First-principles data

Within r2SCAN+rVV10, orthorhombic K2BaInAs2 (potassium barium indium arsenide) in Pmc2_1 is found to have a shortest In–As bond length of 2.69 Å, a shortest K–As bond length of 3.32 Å and a shortest Ba–As bond length of 3.34 Å.
Within r2SCAN+rVV10, monoclinic RbHgInI2 (rubidium mercury indium iodide) in C2/m is found to have a shortest Hg–In bond length of 3.07 Å, a shortest In–I bond length of 3.08 Å and a shortest Rb–I bond length of 3.60 Å.
Within r2SCAN, hexagonal intermetallic VNiGa in P-62m is found to have a shortest Ni–Ga bond length of 2.44 Å and a shortest V–Ni bond length of 2.59 Å.
Within r2SCAN, cubic K2NaInH6 (potassium sodium indium hydride) in Fm-3m is found to have a shortest In–H bond length of 1.95 Å, a shortest Na–H bond length of 2.25 Å and a shortest K–H bond length of 2.97 Å.
tetragonal CsCl2F in P4/mmm was studied in r2SCAN+rVV10, where its shortest Cl–Cl bond length equals 2.07 Å, its shortest Cl–F bond length equals 2.40 Å and its shortest Cs–F bond length equals 2.93 Å.
monoclinic CsK2Tl3I6 (cesium potassium thallium iodide) in C2/m was studied in r2SCAN+rVV10, where its shortest Tl–I bond length equals 3.41 Å, its shortest K–I bond length equals 3.49 Å and its shortest Cs–I bond length equals 3.69 Å.
Within r2SCAN, monoclinic intermetallic Zr5Co in Cm is found to have a shortest Zr–Co bond length of 2.61 Å and a shortest Zr–Zr bond length of 3.05 Å.
Within r2SCAN, tetragonal intermetallic LaScPt2Cu in I-4m2 is found to have a shortest Pt–Cu bond length of 2.68 Å, a shortest Sc–Pt bond length of 2.68 Å and a shortest La–Pt bond length of 3.15 Å.
orthorhombic Sc3BBi in Cmmm was studied in r2SCAN, where its shortest Sc–B bond length equals 2.32 Å and its shortest Sc–Bi bond length equals 3.23 Å.
inverse Heusler Fe2MnGa was studied in r2SCAN, where its shortest Fe–Ga bond length equals 2.54 Å and its shortest Fe–Mn bond length equals 2.54 Å.
tetragonal Tl3Cu2Cl4F2 in I4/mmm was studied in r2SCAN, where its shortest Cu–F bond length equals 2.05 Å, its shortest Cu–Cl bond length equals 2.37 Å, its shortest Tl–F bond length equals 2.53 Å and its shortest Tl–Cl bond length equals 3.25 Å.
rhombohedral Na4TlY3O8 (sodium thallium yttrium oxide) in R-3m was studied in r2SCAN, where its shortest Y–O bond length equals 2.27 Å, its shortest Tl–O bond length equals 2.33 Å and its shortest Na–O bond length equals 2.46 Å.
Within r2SCAN, LiMnH3 in Pmmn is found to have a shortest Mn–H bond length of 1.73 Å and a shortest Li–H bond length of 1.83 Å.
PNH3F5 in P21/c was studied in r2SCAN+rVV10, where its shortest N–H bond length equals 1.02 Å and its shortest P–F bond length equals 1.59 Å.
Within r2SCAN+rVV10, monoclinic NaAsI4 in C2/c is found to have a shortest As–I bond length of 2.66 Å and a shortest Na–I bond length of 3.11 Å.
tetragonal RbRuIrAs2 (rubidium ruthenium iridium arsenide) in I-4m2 was studied in r2SCAN, where its shortest Ir–As bond length equals 2.43 Å, its shortest Ru–As bond length equals 2.43 Å and its shortest Rb–As bond length equals 3.59 Å.